Calculations on a surface Al atom (bonded to 3 N, and to C of the adsorbate; 0.1 Å below the adsorbate-free surface's top heavy atom) beside reacted SiMe4 (split into C3H9Si (on Al and N) and CH3 (on Al)) on AlN(101̄0) (clean surface) (coverage 1.08 per nm²) with r2SCAN+rVV10 (remark: other products may be lower) yield a shortest Al-N bond distance of 1.76 angstrom, a longest Al-N bond distance of 1.86 angstrom and a r(Al_surf–C_ads) of 2.32 angstrom.